Computed values

Crystal & Space group & Case & Method & Remark & Result \\
\hline
Cu & Fm-3m & F trapped at a vacancy, F next to 12 Cu, including the vacancy's formation, F taken from HF with release of H2 & r2SCAN+rVV10 on rescaled r2SCAN geometries & not checked against measurements; it has a very soft mode at the vacancy, so its vibrations are rough & solution energy including r2SCAN zero-point energy 1.99 eV \\
the aqueous cleavage of the Ge-Si bond of Ge(SiH3)(OH)2-SiH3 (a cluster model of SiGe) by H2F3⁻ & - & 3 further explicit waters, etchant at 1 mol/L, direct path with no adduct & ωB97M-V/C-PCM//B3LYP-D4 & this method missed its lab check; the change with temperature is unreliable; ωB97M-V's barriers for Ge and SiGe are far above those from measured etch rates & log10 of the per-bond transition state theory rate in s⁻¹ at 80 °C in 1 M etchant -9.9 \\
dissociation of adsorbed CHNH into adsorbed HCN and H on Mo(110) & - & - & r2SCAN+rVV10//rev-vdW-DF2 & not checked against measurements & reaction energy E_rxn, non-interacting separate adsorbates -0.73 eV \\
gas-phase dissociative electron attachment e⁻ + TiCpF → TiF + Cp⁻ & - & - & B2GP-PLYP-D3(BJ)//ωB97X-D3(BJ) & not checked against measurements & thermochemical threshold at 0 K 2.69 eV \\
a-InGaZnO4 (low density, 5.53 g/cc) & - & O atom (bonded to 1 In, 1 Ga and 1 Zn at 1.84 to 2.07 Å), undefected host, quenched structure no. 2 & r²SCAN & such values missed their lab check; a learned potential made the glass & C_Q(¹⁷O) 4.23 MHz; electric-field-gradient (EFG) asymmetry η 0.43 \\
Ru & P63/mmc & interstitial B at the coherent twin boundary on (10-11) & RPBE on r2SCAN geometries & not checked against measurements & minimum segregation energy over the fault sites (E_seg < 0 when bound) -0.431 eV \\
an O vacancy near the interface of amorphous SiO2 on amorphous InGaZnO4 (model 2) & - & 0.5 Å into the amorphous InGaZnO4 from interface 1 & HSE & one site in one model; one charge is only metastable; the glass itself may hold the carrier; includes a wider rearrangement of the stack; a lower structure may be missing; this method missed its lab check & (+2/+1) charge transition level above the VBM of amorphous InGaZnO4 3.08 eV; (+2/0) charge transition level above the VBM of amorphous InGaZnO4 2.80 eV \\
CHCHCHCHCHCH2CHC adsorbed on Al-terminated θ-CuAl2(001) & - & - & optB88-vdW//rev-vdW-DF2 & the same calculation in rev-vdW-DF2 missed its lab check & ΔE_form (ref. CH4(g) and H2(g)) 7.89 eV \\
(Y + P)-doped rutile TiO2 (8-f.u. cell, Ti sites substituted with 1 Y and 1 P) & - & space group P1, lowest-energy configuration sampled, fully relaxed at zero pressure, a ≤ b in the parent rutile frame & DFT-LDA & the same calculation in r2SCAN+rVV10 missed its lab check; the cell is polar, so this may be a frozen ferroelectric's response; undoped rutile TiO2 comes out much too soft & soft-mode frequency along the a axis 89 cm^-1; polar soft-mode frequency ωSM along b 89 cm^-1; ω_soft (E ∥ c) 189 cm^-1; relative weight of the soft mode in the phonon part of the permittivity (E ∥ a) 0.16; fraction of the b-axis ionic permittivity due to the soft mode 0.13; c-axis soft-mode contribution normalized to the c-axis ionic dielectric constant 0.16 \\
extra In atom in low-density amorphous SiO2 & - & q = +1 e, Fermi level in mid-gap, arithmetic mean over the global-minimum sites of the cells & HSE06 on r2SCAN geometries & not checked against measurements; the glass is a bond-switching model & solution energy referenced to the isolated In atom -2.09 eV \\
cubic germanium (Ge) & Fd-3m & Ge vacancy in the core of the 30° partial dislocation of Shockley type, Burgers vector 1/6⟨112⟩, line along ⟨110⟩, glide plane (111), core structure: glide set, with its core atoms paired along the line, one defect per 16.1 Å of line & HSE06 on r2SCAN geometries & not checked against measurements; an electronic state is unsure & most stable charge state at the dislocation core with the Fermi level at mid-gap -1 e; equilibrium charge state q in the bulk for EF = E_VBM + Eg/2 -2 e; (0/-1) transition level above the bulk valence band maximum for the defect at the dislocation core 0.31 eV; (-1/-2) transition level above the bulk valence band maximum for the defect at the dislocation core 0.49 eV; 0/-1 charge-state transition energy in the bulk crystal, away from the dislocation, referenced to the bulk valence band edge 0.23 eV; -1/-2 charge-state transition energy in the bulk crystal, away from the dislocation, referenced to the bulk valence band edge 0.34 eV \\
bare AlN(10-10) & - & F atom (in F3S; bonded to S; one of 3 alike) of reacted SF6 (split into F3S (on N) and 3 × F (on Al)), coverage 1.08 per nm² & r2SCAN ΔSCF on r2SCAN+rVV10 geometries & not checked against measurements; other products may be lower & initial-state contribution to the fluorine 1s chemical shift from fluorine bonded to sulfur in SF6 vapour 1.77 eV \\